- Sc$_{3}$TaN$_{4}$ (Cmmm, orthorhombic): r²SCAN+rVV10 formation energy per atom -2.1 eV per atom
- Sc$_{2}$SiO$_{5}$ (C2/c, monoclinic): HSE06 hybrid DFT formation energy per atom -3.5 eV per atom
- BaY$_{7}$Mo$_{8}$F$_{48}$ (R-3, rhombohedral): r²SCAN+U formation energy per atom -3.5 eV per atom
- ScMoO4 (Pbcn): r2SCAN meta-GGA formation energy per atom -2.8 eV per atom